Simulation summary

r2SCAN gives a sheet of WTiSeS3 a formation energy of -0.98 eV per atom. r2SCAN predicts that MnTiZr6 [P-6m2] has a calculated band gap of 0.00 eV. GFN1-xTB (tight binding) predicts that AlGa4NP4 [R3m, No. 160] (-4.5% biaxial strain in the (0001) plane, other dimensions held) has an energy relative to the unstrained cell of 51.75 meV/atom and a mean in-plane stress, positive in tension of -9.993 GPa. PBEsol gives TiNbCu4Al2 [P4/mmm] a volume of 13.5 Å³ per atom.